Calculated properties

Formula & Space group & Case & Theory & Remark & Magnetic moment [μB/atom] \\
\hline
tetragonal V$_2$CoNiSi$_2$ & P$\bar{4}$m2, #115 & - & optB88-vdW & doubtful & 0.10 \\
tetragonal YCo$_2$P$_2$ & P4/nmm, #129 & lattice parameters set to YRh$_2$P$_2$ values & PBEsol & - & 0.14 \\
tetragonal FePdP & P4/nmm, #129 & - & PBEsol & doubtful: two programs disagree under PBEsol & 0.12 \\
rhombohedral Co$_2$In$_3$MnS$_8$ & R$\bar{3}$m, #166 & - & PBEsol & - & 0.57 \\
orthorhombic Co$_2$Fe$_5$Pd & Imm2, #44 & - & HSE06 & - & 2.40 \\
monoclinic MnFeCo$_3$PtNi$_2$ & P2/m, #10 & - & TM & - & 1.54 \\
tetragonal NbCoSe$_2$ & P$\bar{4}$m2, #115 & +3.6% (001) biaxial strain, out-of-plane dimension fixed & LDA & - & 0.07 \\
Fe3Co4Ni5 & Pmm2 & - & PBEsol & - & 1.44 \\
monoclinic CdMnTe$_2$ & Cm, #8 & -1% isotropic strain within the (001) plane & r2SCAN & - & 0.00 \\
tetragonal Mn$_3$P & I$\bar{4}$, #82 & - & r2SCAN & - & 2.35 \\
MnCr2SiSe6 & R3 & +2% biaxial strain in the (0001) plane, other dimensions held & r2SCAN & - & 1.10 \\
orthorhombic NiFeCo$_6$ & Cmmm, #65 & - & r2SCAN & - & 1.82 \\
tetragonal Mn$_2$CrSe$_4$ & P$\bar{4}$2m, #111 & lattice parameters set to Cu$_2$CrSe$_4$ values & M06-SX & doubtful & 0.58 \\
tetragonal MnNi$_2$P & P4/mmm, #123 & - & PBEsol & doubtful: it relaxed to a cell whose proportions differ from the given one's by over 8% & 0.00 \\
trigonal Ir$_2$CoPdSi$_2$ & P3m1, #156 & -2% isotropic strain within the (0001) plane & r2SCAN+rVV10 & - & 0.19 \\
tetragonal Rb$_2$NiF$_5$ & P4/mmm, #123 & spin-polarized, FM & HSE06 & - & 0.12 \\
rhombohedral BaOsF$_6$ & R$\bar{3}$m, #166 & - & AM05 & - & 0.25 \\
monoclinic CrHfCN & P2$_1$/c, #14 & - & HSE12s & - & 0.74 \\
CuCl2 & - & sheet, +2.4% uniaxial strain in its plane, at right angles to a shortest lattice vector, other dimensions held & r2SCAN & - & 0.33 \\
RbMnP & P4/nmm & - & LDA & - & 0.00 \\
orthorhombic MnPt$_2$Al & Cmmm, #65 & +3% isotropic strain within the (010) plane & WC & not the ground state & 1.08 \\
cubic CdVF$_6$ & Fm$\bar{3}$m, #225 & alternating spin-up and spin-down (001) planes & r2SCAN & - & 0.00 \\
tetragonal Zn$_4$MnSe$_4$Te & I$\bar{4}$, #82 & - & HSE06 & - & 0.50 \\
tetragonal MnRu$_2$PtNi$_4$ & P4/mmm, #123 & lattice parameters set to MnCo$_2$PtNi$_4$ values & vdW-DF2 & - & 0.23 \\
ZnIrBa2O6 & Fm-3m & - & WC & - & 0.24 \\
MnNi2 & C2/m & +0.75% uniaxial strain along [010] & r2SCAN & - & 0.00 \\
monoclinic HfTaTi$_2$O$_8$ & C2/m, #12 & +4.5% isotropic strain within the (001) plane & MS-B86bl & - & 0.08 \\
orthorhombic Ba$_4$NiAgO$_8$ & Cmmm, #65 & +2% uniaxial deformation along [100] & r2SCAN-L & - & 0.05 \\
ZrFeCo4 & F-43m & - & r2SCAN & - & 1.43 \\
orthorhombic V$_2$W$_3$O$_{12}$ & Pbcn, #60 & - & HLE17 & - & 0.24 \\
monoclinic InFeI$_3$ & C2/m, #12 & - & r2SCAN+rVV10 & - & 0.80 \\
rhombohedral Rh$_4$CoSi$_2$ & R$\bar{3}$m, #166 & - & PBEsol & - & 0.33 \\